PtF$_{4}$ (Cmce); r2SCAN+rVV10; hole DOS mass m$_{dh}$ 11 m_0; valence band effective density of states N$_{v}$ at 300 K 9.5e+20 per cm³; energy offset between the first and second valence bands 0.04 eV
Fr$_{3}$ICl$_{2}$ (P$\bar{3}$m1); r2SCAN+rVV10; energy offset between the first and second valence bands 0.00 eV
CaSbO$_{3}$ (R3); r2SCAN shifted to the HSE06 gap; n(E ⊥ c) at 589 nm 2.17; refractive index along the c axis at 589 nm 2.06
Ba$_{2}$MgAu$_{3}$Bi$_{4}$ (P$\bar{4}$m2); r2SCAN+rVV10; reflectance at a wavelength of 450 nm 50 %; reflectance at a wavelength of 550 nm 46 %; reflectance at a wavelength of 633 nm 48 %; reflectance at a wavelength of 650 nm 48 %
EuK3P2S8 (P21); r2SCAN+rVV10; formation energy from the elements -1.18 eV per atom
Mg$_{2}$Cu$_{2}$In (P4/mbm); r²SCAN (remark: metallic, and in good metals electrons carry most of the heat); bulk/shear modulus ratio 1.89; v$_{l}$ 4.65 km s⁻¹; transverse elastic wave velocity v$_{t}$ 2.59 km s⁻¹; average acoustic velocity 2.88 km s⁻¹; characteristic Debye temperature Θ 333 K; κ$_{ph}$,min 0.82 W/(m·K)
FrCl$_{5}$ (C2/m); r2SCAN+rVV10; electron mass in a direction 16° away from the perpendicular to the b–c plane 0.20 m_0; m$_{e}$* along b 9.8 m_0; electron effective mass in a direction tilted 16 degrees from the c axis 10 m_0
Y3RuAl3Sn2 (P-62m); r²SCAN; bare Drude plasma energy 1.67 eV; lowest-energy plasmon 14.56 eV; α$_{s}$ (opaque sample) 51 %; daylight transmittance of a 10 nm film 25 %; spectral width of the hyperbolic regime 0.00 eV; average interband contribution to Im(ε) in the 800–2500 nm range 22
Fe6NiPt5 (Immm); r²SCAN; maximum ρλ over the transport axes 10.4 ×10⁻¹⁶ Ω m²; spin polarization of the current 39 %
Pt$_{8}$Ga$_{3}$Ge (Pm); r²SCAN; average volume per atom 15.0 Å³ per atom
CaLa$_{2}$MnO$_{6}$ (R$\bar{3}$); r2SCAN+U; stiffness matrix element C$_{15}$ -16.0 GPa
CaHfAsP (R3m); r²SCAN; real part of the dielectric constant at a wavelength of 633 nm 4.8; imaginary part of the relative permittivity at 633 nm 17
C$_{20}$H$_{20}$MnN$_{2}$O$_{8}$ (P$\bar{1}$); r2SCAN+rVV10; stiffness matrix element C$_{44}$ 18.4 GPa; stiffness matrix element C$_{55}$ 10.9 GPa; stiffness matrix element C$_{66}$ 8.4 GPa; stiffness matrix element C$_{14}$ 1.1 GPa; stiffness matrix element C$_{15}$ -0.3 GPa; stiffness matrix element C$_{16}$ 0.4 GPa
IrBe$_{2}$ (Cmcm); r²SCAN; smallest beryllium–beryllium separation d$_{min}$ 2.33 Å; shortest Ir–Be distance 2.35 Å
Ta$_{2}$Nb$_{10}$RhAu$_{3}$ (Pmmm); r²SCAN; Ta 5d partial density of states at the Fermi level per eV per Ta atom 0.97; Nb 4d partial density of states at the Fermi level per eV per Nb atom 1.61; Rh 4d partial density of states at the Fermi level per eV per Rh atom 0.53; Au 5d partial density of states at the Fermi level per eV per Au atom 0.33
Y$_{6}$P$_{3}$TeSe$_{2}$ (C2/m); r²SCAN; absorption cross section per particle volume (C$_{abs}$/V) for a small sphere immersed in water, 400 to 700 nm 9.9 μm²/μm³; absorption cross section per particle volume (C$_{abs}$/V) for a small sphere immersed in water, 700 to 1350 nm 20 μm²/μm³